Computed values

Crystal  Space group  System  Method  Calculated bandgap energy [eV]
F6MnNa2  #162  AFM stacking of FM (10-10) layers  HSE06 hybrid DFT  5.45
Al3As3BSb  #156  -  HSE06 hybrid DFT  0.00
CoF3 (cobalt trifluoride)  #221  -  LDA+U  0.00
Sr2MgCl6  C2/m  -  r2SCAN meta-GGA  5.06